Simulation summary

tantalum (space group Im-3m), in uniaxial strain normal to (111), lateral lattice held by DFT (r2SCAN) -> length of the most stretched Ta–Ta bond at 0% tensile strain 2.860 Å, length of the most stretched Ta–Ta bond at 1.2% tensile strain 2.895 Å, length of the most stretched Ta–Ta bond at 3% tensile strain 2.946 Å, length of the most stretched Ta–Ta bond at 6% tensile strain 3.032 Å, length of the most stretched Ta–Ta bond at 9% tensile strain 3.118 Å, length of the most stretched Ta–Ta bond at 12% tensile strain 3.204 Å